Simulation summary

At the r2SCAN + T-matrix and Boltzmann transport level, the point defect Fe_i in rutile SnO2 (charge +3, 5 unpaired electrons, no free-carrier scattering, 1e20 defects/cm³, averaged over directions) (remark: this method missed its lab check on dopants that give free carriers; the defect's scattering is probably a little low; leaves out scattering by the defect's spin or reorientation) shows a lattice thermal conductivity reduction at 300 K of 44 % and an added lattice thermal resistivity Δ(1/κL) at 300 K of 17 m K/kW.
At the r2SCAN+rVV10 level, a C atom (bonded to 2 O and C, and to O of the surface) of intact adsorbed CF3COOH on hydroxylated m-HfO2(-111) slab with 2.3 singly coordinated and 2.3 bridge-bonded OH groups per nm² of surface (coverage 0.76 per nm²) (remark: at best metastable, as a reacted form is lower; a bond of the surface opens) shows a minimum bond distance r_min(C–O) of 1.32 Å, a longest C–O bond length of 1.45 Å, a C-C bond distance of 1.55 Å, an adsorbate–surface C–O bond length of 1.42 Å and a z coordinate relative to the highest non-hydrogen atom of the slab without adsorbate of 0.3 Å.
According to ωB97M-V/SMD//B3LYP-D4, the first intermediate formed when HF2⁻ cleaves the Si-N bond of Si(NH2)2F-NHSiH3 (a silicon nitride model cluster) in water (4 further explicit waters, etchant at 1 mol/L, associative path; at this point: adduct) has a WBI(Si–N_leaving) of 0.75, a charge of the central Si in Knizia's intrinsic atomic orbital scheme of 1.83 e and an IAO-derived partial atomic charge on the N being displaced of -1.19 e.
According to r2SCAN, an O atom (bonded to 2 In and 1 Ga; 2.79 Å from the defect) at interstitial H (charge -1; as a hydroxyl; nearest metals Zn at 2.6 Å, Zn at 2.7 Å, Zn at 2.8 Å, In at 2.9 Å and In at 3.3 Å) in amorphous InGaZnO4 quenched at 270 K/ps (remark: such values missed their lab check; a learned potential made the glass; metals trap two of the electrons, and in HSE06 such forms are almost never as stable as charge +1; includes a lasting rearrangement of the glass) has an electric quadrupole coupling constant C_Q of the O-17 nucleus of 5.67 MHz and an EFG asymmetry parameter η of 0.67.
According to rev-vdW-DF2, substitutional B at a top-layer Si site of Ni/Si-terminated NiSi(010) (axes b < a < c) (remark: run without spin, though it may be magnetic) has a height of the boron atom over the uppermost atoms of the pristine surface of -0.63 Å, an off-site displacement of B of 0.71 Å, a shortest B–Ni distance of 1.99 Å, a shortest B–Si distance of 2.24 Å, a q_Bader(B) of -0.14 e and a maximum relaxation distance of any host atom of 0.14 Å.
At the r2SCAN on r2SCAN+rVV10 geometries level, a C atom (bonded to H and 2 C; one of 3 alike) of intact adsorbed aniline on unpassivated silicon (100) in the p(2×2) tilted-dimer structure (coverage 0.85 per nm²) (remark: less sure, as electrons probably drifted into a level that the hole pulls down) shows a C Bader charge (core-hole state, incl. hole charge) of -1.22 e and a change in adsorbate Bader electron population from the ground state to the core-hole state (overestimates electron transfer) of 0.34.
At the r2SCAN level, Ru segregated to the coincidence interface between Cu(111) and N-terminated wurtzite AlN(000-1) (substituting on the most open Cu site, one solute atom per 0.72 nm², matched at 13:9 surface cells, rotated by 13.9°, AlN strained by -2.2% and -2.2%) (remark: not checked against measurements; an idealized interface, with no sites tried inside the AlN) shows an impurity segregation energy with respect to the substitutional position in bulk Cu (negative = attractive) of 0.58 eV.
At the HSE06 level, the point defect Fe_Ga in beta-Ga2O3 in C2/m (on the Ga site with 6 O neighbours at a mean 2.00 Å, net spin 4 μB at charge +1 and 5 μB at charge 0) (remark: the spin is unsure; such barriers missed their lab check, and real ones can be far lower) shows a classical activation energy for electron capture at charge +1, from the CC diagram of 0.95 eV.
According to transition-state theory on optB88-vdW//r2SCAN+rVV10, the reaction TiCl4 → TiCl3* + Cl* at a full inhibitor layer of acetylacetone (enol) (bound by Hacac → C5H7O2* + ½ H2; 2.5 per nm²) on pristine Ru(0001) (1.57 nm² cell, gas at 10 Pa) (remark: not checked against measurements; from a constrained structure, not a true saddle; other bonds change too; the inhibitors move aside, over an unknown barrier; the top may be a constrained point on the way into the layer; with estimated vibrations) has a log10 of the rate constant from the adsorbed state in s⁻¹ at 250 °C of 8.6.
At the r2SCAN+rVV10//rev-vdW-DF2 level, the dissociation of adsorbed CH2CCHC into adsorbed CHCCHC and H on the Al/Ir-terminated IrAl(110) surface (remark: not checked against measurements) shows an energy of reaction with all species adsorbed separately of -0.37 eV.
According to r2SCAN, the point defect Cu_i in orthorhombic Si2ON2 in Cmc21 (remark: the spin is unsure; a lower state may be missing) has a number of unpaired electrons in the +2 charge state of 1, a number of unpaired electrons in the +1 charge state of 0.0, a number of unpaired electrons in the -1 charge state of 0.0 and an on-site magnetic moment of Cu in the +2 charge state, integrated over the PAW sphere of 0.45 μB.
At the HSE06 level, the N_O–H_i center in tetragonal HfSiO4 in I41/amd (charge -1, spin 1/2, about C1 symmetry, nucleus: H with 1 N at 1.03 Å and 1 Hf at 2.39 Å, part of the defect, 2.98 Å from the atom with the most spin) (remark: this charge is never the stable one) shows a smallest-magnitude principal value of the ¹H hyperfine tensor of -1.20 MHz, a middle principal ¹H HFC value by magnitude of -1.64 MHz and a strongest principal component of the ¹H hyperfine interaction of 8.57 MHz.